First-principles data

Within r2SCAN+rVV10 shifted to the HSE06 gap, (H3O)UO2(HSeO3)(SeO4) (P2_1/c) is found to have a n(589 nm) at 48° from c of 1.73, a refractive index at 589 nm in a direction 17° from the a axis of 1.80 and a n_b(589 nm) of 1.81. Within r²SCAN, YPt2GaGe (P4/nmm) is found to have an ε″ (interband, 0.5 eV) of 91, an ε″ (interband, 0.75 eV) of 44, an ε″ (interband, 1 eV) of 30, an ε″ (interband, 1.25 eV) of 19, an ε″ (interband, 1.5 eV) of 14 and an ε″ (interband, 2 eV) of 8.7. Within r²SCAN, La4GeSi (C2/c) is found to have a number of 5d electrons per lanthanum atom in filled states of 2.2, an occupied La 5d band centre relative to E_F of -1.44 eV, a number of 4f electrons per lanthanum atom in filled states of 0.1, an occupied La 4f band centre relative to E_F of -1.13 eV, a number of 4s electrons per germanium atom in filled states of 1.4 and an occupied Ge 4s band centre relative to E_F of -8.03 eV. Within r2SCAN shifted to the HSE06 gap, K3BeF5 (I4/mcm) is found to have an optical absorption edge at 1 μm⁻¹ (direct transitions only) of 8.74 eV, a computed blueshift of the absorption onset from the bandgap of 0.10 eV, an optical absorption edge at 10 μm⁻¹ (direct transitions only) of 10.41 eV, a direct-transition absorption coefficient α(589 nm) of 0.00 per μm and a η_max of an ideal 0.5 μm thick solar cell (direct transitions only) of 0.0 %.